DFT-r2SCAN gives Co3Ag2Cu (C2/m) a DOS near E_F (about ±0.2 eV) of 0.630 states/eV per atom, a spin polarization P close to the Fermi level of -61.08 % and a maximum site-projected spin moment of 1.894 μB.

HSEsol gives RhCu2 (I4/mmm) a DOS near E_F (about ±0.2 eV) of 0.587 states/eV per atom and an average Fermi velocity of 5.224 10⁵ m/s.

DFT-HSE06 gives SrRu2GeAs (I4mm) a DOS near E_F (about ±0.2 eV) of 0.361 states/eV per atom, a Voigt–Reuss–Hill shear modulus of 66.20 GPa, a polycrystalline Young's modulus (Hill) of 158.8 GPa, a C11 of 225.6 GPa, a C12 of 67.18 GPa and a C13 of 43.27 GPa.

DFT-HSE06 predicts that BaHfAs2O8 (P-3) has a theoretical lowest direct band-gap energy E_dir of 6.100 eV.

DFT-r2SCAN gives Hf3TiRh2 (P4mm) (-2.25% biaxial strain in the (001) plane) a strain component in the direction normal to (001) of 2.918 %.

DFT-HSE06 gives TiTaNi2Si2 (Amm2) a theoretical band-gap energy of 0.0 eV.

GFN1-xTB (tight binding) predicts that In3P2As (C222) has an incompressibility of 62 GPa.

B3PW91 predicts that ordered Ge0.3Si0.7 (R3m) has a theoretical band-gap energy of 1.5 eV. As measured, Ge0.3Si0.7 (alloy, amorphous) has an optical gap of 1.5 eV (film, hydrogenated (a-Si1-xGex:H)).